Calculations on a defect pair of antisite silicon on the nitrogen sublattice and interstitial hydrogen in beta-Si$_3$N$_4$ (charge -1, spin 1/2, on the N site with 3 Si at a mean 1.74 Å, about C1 symmetry, nucleus: Si with 3 N at 1.77 to 1.78 Å and 1 Si at 2.22 Å, 2.22 Å from the atom with the most spin) with HSE06 (remark: this charge is never the stable one; the isotropic part lacks core polarization) yield a ²⁹Si principal hyperfine coupling constant (smallest in magnitude) of -366 MHz, a ²⁹Si hyperfine parameter A$_2$ (principal values ordered by magnitude) of -371 MHz and a ²⁹Si A-tensor eigenvalue of greatest magnitude of -426 MHz.

With r2SCAN, we obtain for P substituting for Ni at the Σ5 (210)[001] symmetric tilt grain boundary in fluorite NiSi$_2$ (one Ni atom replaced by solute per 1.30 nm² of GB, 1.4 Å from the boundary plane) (remark: not checked against measurements; a lower, rearranged form isn't counted) a segregation energy from substitutional solution in the NiSi$_2$ bulk (negative when the solute is bound) of -1.65 eV.

With ωB97M-V//ωB97X-D3(BJ), we obtain for gaseous WF6(NHMe2) (name: (dimethylamine)hexafluorotungsten) a tungsten 5d content of the orbital containing the added electron in the fragmented negative ion of 65 %, a fluorine 2p content of the orbital containing the added electron in the fragmented negative ion of 28 %, a fraction of the fragmented anion's excess-electron orbital lying outside the occupied free-atom shells of 7 % and a r$_{rms}$ of the excess-electron orbital (fragmented anion) of 1.4 Å.

With a collision-limit estimate on r2SCAN-D4//PBE0-D3(BJ), we obtain for the gas-phase reaction V(OtBu)4 → V(OtBu)3 + OtBu (remark: not checked against measurements) an upper limit of log10 k∞ (k∞ in s⁻¹) at 200 °C of -18.7, an upper limit of log10 k∞ (k∞ in s⁻¹) at 300 °C of -11.6 and an upper limit of log10 k∞ (k∞ in s⁻¹) at 400 °C of -6.5.